crystal & method & shortest adatom–Rh bond length at the global-minimum site [Å] & adatom height at the lowest-energy site, relative to the outermost atom of the clean surface [Å] & Bader charge in the most favourable adsorption site [e] & magnitude of the Hirshfeld atomic spin population N↑ − N↓ of the adatom at the minimum-energy site [μ_B] & energy in the hcp hollow less that in the fcc hollow [eV] \\
\hline
one Au adatom on the Rh(111) surface biaxially compressed by 3% & DFT-PBEsol & 2.64 & 2.17 & -0.13 & 0.00 & 0.048 \\